CoBeSi (space group Fdd2) was studied in DFT-r2SCAN, where its formation energy equals -0.29 eV per atom.